Calculated properties

Formula & Symmetry & Method & Static ε$_{r}$ & experiment \\
\hline
monoclinic holmium tantalate (HoTaO$_{4}$) & C2/c & DFT-r2SCAN & 18.7 & - \\
perovskite lanthanum tungsten nitride & - & DFT-HSE06 & 72.8 & - \\
Ca3Ga3NbSi2O14 & P321 & DFT-HSE06 & 26.6 & static permittivity = 17.5 (langasite type, single crystal, along a, 298 K) \\
CaTeO4 & Pbcn & DFT-r2SCAN & 9.0 & - \\
ThSiO4 & P21/c & DFT-r2SCAN & 17.5 & - \\
wolframite-type scandium tantalate & - & DFT-r2SCAN & 22.4 & - \\
orthorhombic Rb$_{3}$As$_{2}$Cl$_{9}$ & Pnma & r²SCAN+rVV10 & 16.2 & - \\
ilmenite-type zinc metatitanate & R$\bar{3}$ & DFT-r2SCAN & 24.3 & static permittivity = 21 (ceramic, microwave frequency) \\
Sr2GaSbO6 & I4/m & DFT-r2SCAN & 17.5 & Sr2GaSbO6 (tetragonal): static permittivity = 12.7 (at 1 MHz) \\
manganese tungsten oxide & P2/c & r²SCAN+U, with HSE06's ε∞ & 15.1 & static permittivity = 16.5 (298 K, component eps33, 5-500 kHz) \\
monoclinic strontium aluminate (SrAl$_{2}$O$_{4}$) & P2$_{1}$ & DFT-r2SCAN & 8.8 & - \\
scheelite-type barium tungstate & I4$_{1}$/a & DFT-r2SCAN & 8.7 & static permittivity = 8.2 (ceramic, microwave) \\